Simulation summary

SrYAl4 [F-43m] was studied in r²SCAN, where its DOS at the Fermi level equals 0.46 per eV per atom.

Hf$_{6}$Zr$_{3}$O [Cmc2$_{1}$] was studied in r²SCAN, where its DOS at the Fermi level equals 0.51 per eV per atom.

Within r2SCAN+rVV10, SrCaPdZn [R3m] is found to have a DOS at the Fermi level of 0.53 per eV per atom.

V$_{12}$Co$_{3}$Ni [Pmmm] was studied in r²SCAN, where its DOS at the Fermi level equals 0.72 per eV per atom.

Within r²SCAN, ZrNbCu$_{2}$Sn$_{4}$ [P4mm] is found to have a DOS at the Fermi level of 0.24 per eV per atom.

Ag3In [I4/mmm] was studied in r²SCAN, where its DOS at the Fermi level equals 0.29 per eV per atom.

Within r²SCAN, BaAgO$_{2}$ [P4/mmm] is found to have a DOS at the Fermi level of 0.15 per eV per atom.

Ni$_{2}$TeO$_{6}$ [P4$_{2}$/mnm] was studied in r2SCAN+U, where its DOS at the Fermi level equals 0.17 per eV per atom.

Within r²SCAN, Fe$_{4}$InSb$_{12}$ [Im$\bar{3}$] is found to have a DOS at the Fermi level of 0.21 per eV per atom.

PtCuGa [P3m1] was studied in r²SCAN, where its DOS at the Fermi level equals 0.26 per eV per atom.

Within r2SCAN+rVV10, In$_{3}$Se$_{2}$ [Fdd2] is found to have a DOS at the Fermi level of 0.15 per eV per atom.

Within r²SCAN, LaScNi$_{10}$ [Pmmm] is found to have a DOS at the Fermi level of 0.72 per eV per atom.

Within r²SCAN, SrCu$_{2}$Zn$_{9}$ [I4$_{1}$/amd] is found to have a DOS at the Fermi level of 0.31 per eV per atom.

Within r2SCAN+rVV10, TeSe [I4/mmm] is found to have a DOS at the Fermi level of 0.34 per eV per atom.

Ba$_{2}$Sr$_{6}$Ni [Fm$\bar{3}$m] was studied in r²SCAN, where its DOS at the Fermi level equals 0.69 per eV per atom.

EuV2Al20 [Fd-3m] was studied in r²SCAN, where its DOS at the Fermi level equals 0.34 per eV per atom.